r2SCAN+rVV10 gives orthorhombic AuGa intermetallic in Pnma, no. 62 a shear modulus of 30 GPa and a Young's modulus of 81 GPa.

r2SCAN+rVV10 gives CuSbI in R-3m a shear modulus of 12 GPa and a Young's modulus of 32 GPa.

r2SCAN+rVV10 predicts that rock-salt GaTe in Fm-3m has a shear modulus of 25 GPa and a Young's modulus of 65 GPa.

r2SCAN+U gives TiGeO4 in Cmmm a shear modulus of 134 GPa and a Young's modulus of 339 GPa.